Computed values

When the reaction Ru(dmbd)(CO)3 → Ru(dmbd)(CO)2* + CO (Ru(dmbd)(CO)3 = tricarbonyl(2,3-dimethylbutadiene)ruthenium) on TiN(111), with a full layer of NH in the places of the next N (0.93 nm² cell, gas at 10 Pa) is calculated with transition-state theory on r²SCAN+rVV10 (remark: this method missed its lab check on sticking probabilities; the saddle may be that of another motion), the activation energy of the reaction from the adsorbed state, from the local Arrhenius slope at 250 °C is 1.62 eV, the lg(A/s⁻¹) for the forward reaction of the adsorbed reactant, T = 250 °C is 14.4, the log10[k(250 °C)/s⁻¹] for the adsorbed precursor state reacting is -1.2 and the log10 of the reaction probability per surface collision at 250 °C is -13.9.
We ran transition-state theory on HSE06-D3(BJ)//r²SCAN+rVV10 on the reaction Mo(CO)6 → MoC6O6* (in which the surface's O-H bond parts) on hydroxylated m-HfO₂(1̄11) (2.3 terminal OH/nm², 2.3 bridging OH/nm²) (1.31 nm² supercell, gas pressure 10 Pa) (remark: r2SCAN+rVV10 missed its lab check on sticking probabilities) and found that its activation energy of the reaction from the adsorbed state, from the local Arrhenius slope at 250 °C is 0.64 eV, its log10[k(250 °C)/s⁻¹] for the adsorbed precursor state reacting is 5.6, its log10 of the back-reaction rate constant in s⁻¹ at 250 °C is 5.0 and its log10 of the site-normalized forward reaction rate in s⁻¹ at 250 °C, treating the reaction as irreversible is 0.5.
We ran rev-vdW-DF2//r²SCAN+rVV10 on the reaction O-[C3H9Si]* + Al(iBu)3 → O-Al(iBu)2* + [C3H9Si]iBu (Al(iBu)3 = triisobutylaluminium) at a full inhibitor layer of (dimethylamino)trimethylsilane (bound by SiMe3(NMe2) + H* → SiC3H9* + C2H7N; 2.8 per nm²) on OH-terminated amorphous SiO₂ (4.1 OH nm⁻²) (in-plane cell area 1.45 nm²) (remark: not checked against measurements; one patch of a glass that a learned potential made; the slab has a lower form) and found that its reaction energy to the adsorbed products, relative to the separated reactants is -0.60 eV and its E(separated products) − E(separated reactants) is -0.59 eV.
We ran transition-state theory on rev-vdW-DF2//r²SCAN+rVV10 on tetraisopropoxohafnium adsorbed on a full inhibitor layer of acetic acid (bound by AcOH → C2H3O2* + ½ H2; 6.7 per nm²) on bare Cu(111) (1.48 nm² cell, gas at 10 Pa) (remark: not checked against measurements; with estimated vibrations) and found that its log₁₀ of the equilibrium fractional surface coverage of the undissociated molecule at 250 °C, reactions excluded is -10.4.
When the reaction C7H5O* + H2 → benzaldehyde + H* at a full inhibitor layer of benzaldehyde (bound by benzaldehyde → C7H5O* + ½ H2; 2.5 per nm²) on Ru (0001), bare (1.57 nm² supercell, gas pressure 10 Pa) is calculated with transition-state theory on optB88-vdW//r²SCAN+rVV10 (remark: r2SCAN+rVV10 missed its lab check on layers' densities and losses; includes a rearrangement of the surface), the activation energy of the reaction from the adsorbed state, from the local Arrhenius slope at 250 °C is 0.08 eV and the log10[k(250 °C)/s⁻¹] for the adsorbed precursor state reacting is 11.9.
We ran optB88-vdW//r²SCAN+rVV10 on the reaction W(CO)6 → W(CO)5* + CO* at a full inhibitor layer of butanethiol (bound by BuSH → C4H9S* + ½ H2; 6.1 per nm²) on W (110), bare (in-plane cell area 1.48 nm²) (remark: not checked against measurements; other bonds change too; the inhibitors move aside, over an unknown barrier; the top may be a constrained point on the way into the layer) and found that its ΔE‡ relative to the separated reactants is 5.42 eV and its ETS(inhibited) − ETS(uninhibited), each at its best site is 9.66 eV.